{"formula": "Sc15Os5C19", "sg": "P2/m", "xc": "r2SCAN+rVV10, from the Fermi surface", "average Drude plasma frequency [eV]": 1.91}
{"formula": "KAu11Ga20", "sg": "P-3m1", "xc": "r2SCAN+rVV10, from the Fermi surface", "average Drude plasma frequency [eV]": 4.85}
{"formula": "Sr2BiCdO6", "sg": "P2_1/c", "xc": "r2SCAN, from the Fermi surface", "average Drude plasma frequency [eV]": 1.30}
{"formula": "Ta2Tl2CS2", "sg": "R-3m", "xc": "r2SCAN, from the Fermi surface", "average Drude plasma frequency [eV]": 5.54}
{"formula": "Ti2GeN", "sg": "P63/mmc", "xc": "r2SCAN, from the Fermi surface", "average Drude plasma frequency [eV]": 5.24}
{"formula": "Ca3ReN3", "sg": "Cmcm", "xc": "r2SCAN, from the Fermi surface", "average Drude plasma frequency [eV]": 1.60}
{"formula": "Y4As3Se", "sg": "I4/mmm", "xc": "r2SCAN, from the Fermi surface", "average Drude plasma frequency [eV]": 3.81}
{"formula": "CdTe3", "sg": "Im-3m", "xc": "r2SCAN+rVV10, from the Fermi surface", "average Drude plasma frequency [eV]": 7.90}
{"formula": "Au5Si3", "sg": "Pnc2", "xc": "r2SCAN, from the Fermi surface", "average Drude plasma frequency [eV]": 3.88}
{"formula": "TlBi", "sg": "P4/mmm", "xc": "r2SCAN+rVV10, from the Fermi surface", "average Drude plasma frequency [eV]": 6.70}
{"formula": "K2AuGa", "sg": "R3m", "xc": "r2SCAN+rVV10, from the Fermi surface", "average Drude plasma frequency [eV]": 4.81}
{"formula": "In3SbTe2", "sg": "Immm", "xc": "r2SCAN+rVV10, from the Fermi surface", "average Drude plasma frequency [eV]": 5.82}
{"formula": "La5Rh3", "sg": "I-4", "xc": "r2SCAN, from the Fermi surface", "average Drude plasma frequency [eV]": 0.87}
{"formula": "MgHf3S6", "sg": "C2/m", "xc": "r2SCAN+rVV10, from the Fermi surface", "average Drude plasma frequency [eV]": 3.86}
{"formula": "TiNbS4", "sg": "P6_3/mmc", "xc": "r2SCAN+rVV10, from the Fermi surface", "average Drude plasma frequency [eV]": 0.71}
{"formula": "ordered Mg0.75Zn0.25Au", "sg": "P4/mmm", "xc": "r2SCAN, from the Fermi surface", "average Drude plasma frequency [eV]": 7.94}